[RPBE//rev-vdW-DF2] the reaction Rh(C2H4)2(acac)* + O* → Rh(C2H4)2* + CH3C(O)2CHC(CH3)O* on Rh(211) precovered with 7.9 O per nm², 1.78 nm² cell, acac: acetylacetonate (remark: the surface itself rearranges; the layer rearranges into a higher form than its reference, and a lower one may exist; the barrier may be too high, as the path starts above the reactants' lowest state; only an estimate, as no saddle converged): reaction barrier referenced to the separately adsorbed reactants = 4.03 eV